Computed values

Li5Ni3Sn2O10 (space group #2) by r2SCAN+U shifted to the HSE06 gap => onset of direct absorption at 10 per μm 1.56 eV, efficiency of an ideal solar cell 0.5 μm thick by direct absorption 27.8 %
AgRhF6 (space group #14) by r2SCAN shifted to the HSE06 gap => onset of direct absorption at 10 per μm 1.55 eV, efficiency of an ideal solar cell 0.5 μm thick by direct absorption 31.3 %
NiTi3V2(PO4)6 (space group R3) by r2SCAN+U shifted to the HSE06 gap => onset of direct absorption at 10 per μm 1.97 eV, efficiency of an ideal solar cell 0.5 μm thick by direct absorption 20.1 %
Sr2OsH6 (space group Fm-3m) by r2SCAN shifted to the HSE06 gap => onset of direct absorption at 10 per μm 4.90 eV, direct absorption at 589 nm 0.00 per μm, efficiency of an ideal solar cell 0.5 μm thick by direct absorption 0.0 %
RbLi3Pa4O12 (space group #204) by r2SCAN shifted to the HSE06 gap => onset of direct absorption at 10 per μm 5.73 eV, direct absorption at 589 nm 0.00 per μm, efficiency of an ideal solar cell 0.5 μm thick by direct absorption 0.0 %
C6N2Se2S2Cl2 (space group #14) by r2SCAN+rVV10 shifted to the HSE06 gap => onset of direct absorption at 10 per μm 1.19 eV, efficiency of an ideal solar cell 0.5 μm thick by direct absorption 28.5 %
LiSeBr4 (space group P-1) by r2SCAN+rVV10 shifted to the HSE06 gap => onset of direct absorption at 10 per μm 1.12 eV, efficiency of an ideal solar cell 0.5 μm thick by direct absorption 23.0 %
PdP4F12 (space group I-43m) by r2SCAN+rVV10 shifted to the HSE06 gap => onset of direct absorption at 10 per μm 6.00 eV, direct absorption at 589 nm 0.00 per μm, efficiency of an ideal solar cell 0.5 μm thick by direct absorption 0.0 %
NaNbO3 (space group #221) by r2SCAN shifted to the HSE06 gap => onset of direct absorption at 10 per μm 3.93 eV, direct absorption at 589 nm 0.00 per μm, efficiency of an ideal solar cell 0.5 μm thick by direct absorption 0.1 %
K2TbIO6 (space group #225) by r2SCAN shifted to the HSE06 gap => onset of direct absorption at 10 per μm 5.72 eV, direct absorption at 589 nm 0.00 per μm, efficiency of an ideal solar cell 0.5 μm thick by direct absorption 0.0 %
β-AlH3 by r2SCAN shifted to the HSE06 gap => onset of direct absorption at 10 per μm 5.49 eV, direct absorption at 589 nm 0.00 per μm, efficiency of an ideal solar cell 0.5 μm thick by direct absorption 0.0 %
magnesiochromite (MgCr2O4) by r2SCAN+U shifted to the HSE06 gap => onset of direct absorption at 10 per μm 5.36 eV, direct absorption at 589 nm 0.00 per μm, efficiency of an ideal solar cell 0.5 μm thick by direct absorption 0.0 %
RhF3 (space group #227) by r2SCAN shifted to the HSE06 gap => onset of direct absorption at 10 per μm 3.96 eV, direct absorption at 589 nm 0.00 per μm, efficiency of an ideal solar cell 0.5 μm thick by direct absorption 2.3 %
LaMn3Ga4O12 (space group #204) by r2SCAN+U shifted to the HSE06 gap => onset of direct absorption at 10 per μm 4.72 eV, direct absorption at 589 nm 0.00 per μm, efficiency of an ideal solar cell 0.5 μm thick by direct absorption 0.0 %
Cs2TlCeF6 (space group #225) by r2SCAN+U shifted to the HSE06 gap => onset of direct absorption at 10 per μm 6.81 eV, direct absorption at 589 nm 0.00 per μm, efficiency of an ideal solar cell 0.5 μm thick by direct absorption 0.0 %
K3HPo (space group #221) by r2SCAN shifted to the HSE06 gap + spin-orbit coupling => onset of direct absorption at 10 per μm 3.11 eV, direct absorption at 589 nm 0.00 per μm, efficiency of an ideal solar cell 0.5 μm thick by direct absorption 7.0 %